Simulation summary

trigonal ZrTiS2Se2 (P-3m1, trigonal) / vdW-DF-cx / DOS near EF (about ±0.2 eV): 0.289 states/eV per atom
tetragonal Zn2WZr5 (I4/mmm, tetragonal), (110) biaxial strain, ε = -2% / r2SCAN / V/N: 19 Å3/atom
tetragonal BiGd2O2 (I4/mmm, tetragonal) / r2SCAN / V/N: 21 Å3/atom
Ba2PdNiSb2 (P-6m2) / MACE-MPA-0 (machine-learned potential) / elastic modulus C44: 21.08 GPa / polycrystalline Poisson's ratio ν (Hill average): 0.312 / polycrystalline longitudinal elastic wave velocity vl: 3.454 km/s / aggregate shear-wave velocity VS: 1.805 km/s / elastic Debye temperature θD: 194.9 K
monoclinic Ga2LaAg3O6 (C2/m, monoclinic), +2% [100] uniaxial strain, lateral dimensions fixed / HSE06 / conduction-band effective mass: 0.40 m₀
Rb2NiCl5 (I4mm) / HISS / conduction-band effective mass: 2.13 m₀
monoclinic Ta3Hf2Si4 (P21/c, monoclinic) / PET-OMat-S (machine-learned potential) / bulk modulus B0: 179 GPa
tetragonal SnTaTi2 (P42/mmc, tetragonal), (001) biaxial strain, ε = +1% / PBEsol / V/N: 18 Å3/atom